formula	system	functional	remark	result
HfO2:Eu (Pca2₁, 18.8% cation-site substitution, 4.69% of O sites vacant for charge balance)	stress-free, one quasi-random Hf26Eu6O61 cell	DFT (LDA)	the polar phase is strongly distorted; a more distorted form of the stress-free polar phase is lower	mean static permittivity (at fixed strain) 24.4; static permittivity along the long axis a (at fixed strain) 21.1; static permittivity along b (at fixed strain) 23.3; static permittivity along the polar axis c (at fixed strain) 28.7
HfO2:Sc,H (P21/c monoclinic) with 6.25% cation-site Sc and 3.12% anion-site H	stress-free, one quasi-random Hf30Sc2O62H2 cell	DFT-PBEsol	-	mean static permittivity (at fixed strain) 17.8; lowest principal static permittivity (at fixed strain) 14.9; middle principal static permittivity (at fixed strain) 18.5; highest principal static permittivity (at fixed strain) 20.0
Al+Mo co-substituted HfO2 with the tetragonal P42/nmc structure (cation-site fractions: 12.5% Al, 6.25% Mo)	stress-free, one quasi-random Hf26Al4Mo2O64 cell	DFT (LDA)	the same calculation in r2SCAN+rVV10 missed its lab check; the tetragonal cell is distorted, and is tetragonal only on average	mean static permittivity (at fixed strain) 30.4; lowest principal static permittivity (at fixed strain) 19.6; middle principal static permittivity (at fixed strain) 31.7; highest principal static permittivity (at fixed strain) 40.0
LaLuO3 perovskite	(111) film at +2% biaxial strain, space group P21/c, pseudocubic axes a ≤ b ≤ c, single domain at 0 K and fixed strain	r2SCAN+rVV10 with PBEsol's Born charges and ε∞	not checked against measurements	mean static permittivity 30.5; static permittivity normal to the film 30.9; static permittivity along a 28.4; static permittivity along b 28.4; static permittivity along c 34.7
tetragonal (P42/nmc) ZrO2 with Zn on 6.25% of the cation sites and Mo on 6.25% of the cation sites	stress-free, one quasi-random Zr28Zn2Mo2O64 cell	r2SCAN+rVV10	this method missed its lab check; the tetragonal cell is distorted, and is tetragonal only on average; the cell is held, and may deform if free	mean static permittivity (at fixed strain) 38.6; lowest principal static permittivity (at fixed strain) 21.0; middle principal static permittivity (at fixed strain) 44.0; highest principal static permittivity (at fixed strain) 51.0
polar orthorhombic (Pca21) HfO2 with Ca on 6.25% of the cation sites and W on 6.25% of the cation sites	stress-free, one quasi-random Hf28Ca2W2O64 cell	r2SCAN+rVV10	-	mean static permittivity (at fixed strain) 22.4; static permittivity along the long axis a (at fixed strain) 19.8; static permittivity along b (at fixed strain) 24.4; static permittivity along the polar axis c (at fixed strain) 23.0
polar orthorhombic (Pca21) HfO2 with Ba on 6.25% of the cation sites and compensating vacancies on 3.12% of the O sites	(001) film at -2% biaxial strain, one quasi-random Hf30Ba2O62 cell	r2SCAN+rVV10	not checked against measurements	mean static permittivity (at fixed strain) 20.2; static permittivity normal to the film (at fixed strain) 22.7; mean optical permittivity 4.71; static permittivity along the long axis a (at fixed strain) 18.1; static permittivity along b (at fixed strain) 19.6; static permittivity along the polar axis c (at fixed strain) 22.7
ZrO2:Eu (Pca2₁, 6.25% cation-site substitution, 1.56% of O sites vacant for charge balance)	stress-free, one quasi-random Zr30Eu2O63 cell	DFT (LDA)	-	mean static permittivity (at fixed strain) 29.4; static permittivity along the long axis a (at fixed strain) 21.4; static permittivity along b (at fixed strain) 27.6; static permittivity along the polar axis c (at fixed strain) 39.3
8-formula-unit perovskite BaZrO3 cell containing 1 W in place of Zr and 1 vacant Ba site	lowest arrangement found, stress-free, space group R3m, pseudocubic axes a ≤ b ≤ c, single domain at 0 K and fixed strain	r2SCAN+rVV10 with PBEsol's Born charges and ε∞	this method missed its lab check	mean static permittivity 44.5; static permittivity along a 44.5; static permittivity along b 44.5; static permittivity along c 44.5
anatase TiO2 with 1 Sb for Ti and 1 N for O in 16 formula units	lowest arrangement found, stress-free, space group Pm, the ideal anatase cell's axes a ≤ b, single domain at 0 K and fixed strain	r2SCAN+rVV10 with PBEsol's Born charges and ε∞	this method missed its lab check	mean static permittivity 43.6; static permittivity along a 51.4; static permittivity along b 53.1; static permittivity along c 26.2
a (100) superlattice of anatase TiO2 and ZrO2	2 and 2 cation planes in turn, stress-free, space group Pc, the ideal anatase cell's axes, single domain at 0 K and fixed strain	DFT (LDA)	the same calculation in r2SCAN+rVV10 missed its lab check; its symmetry isn't settled	mean static permittivity 40.4; static permittivity normal to the layers 25.8; static permittivity along a 25.8; static permittivity along b 73.6; static permittivity along c 21.9
Hf0.5Zr0.5O2 with the monoclinic P21/c structure and dual cation substitution by Y (6.25%) and W (3.12%)	stress-free, one quasi-random Zr15Hf14Y2WO64 cell	DFT-PBEsol	-	mean static permittivity (at fixed strain) 20.1; lowest principal static permittivity (at fixed strain) 16.2; middle principal static permittivity (at fixed strain) 20.9; highest principal static permittivity (at fixed strain) 23.1